Computed values

Crystal, Symmetry, Functional, Result
MgBa2H6, P-3m1, DFT-r2SCAN, elastic constant C11 88.3 GPa; elastic constant C12 14.7 GPa; elastic constant C13 19.4 GPa; elastic constant C33 77.2 GPa; elastic constant C44 32.6 GPa; elastic constant C14 -8.2 GPa
AuCuPdTi, I-4m2, DFT-r2SCAN, number of electrons in occupied 3d states per Ti atom 2.8; normalized first moment of the occupied Ti 3d projected density of states about E_F -2.37 eV; number of electrons in occupied 4d states per Pd atom 9.3; normalized first moment of the occupied Pd 4d projected density of states about E_F -3.67 eV; number of electrons in occupied 3d states per Cu atom 9.7; normalized first moment of the occupied Cu 3d projected density of states about E_F -3.06 eV